First-principles data

| crystal | case | functional | remark | result |
|---|---|---|---|---|
| HfCl4/a-SiO2 with 4.1 surface Si-CH3 groups per nm² | coverage 0.69 per nm², intact | r²SCAN+rVV10 | one small patch, and a learned potential made the glass; at best metastable, as a reacted form is lower in r2SCAN+rVV10 | min. d(Hf–O), adsorbate Hf to surface O 2.35 Å; largest Hf-Cl bond length change upon adsorption 0.096 Å |
| Hf(OMe)4 adsorbed on W(110), with half a layer of O in threefold hollows (2×1) | coverage 0.88 per nm², intact | vdW-DF2 | - | min. d(Hf–O), adsorbate Hf to surface O 2.19 Å |
| HfCl4 adsorbed on bare RuO2(110) | coverage 0.85 per nm², intact | rev-vdW-DF2 | partly dissociated, with a bond stretched by over 18% | min. d(Hf–O), adsorbate Hf to surface O 2.09 Å |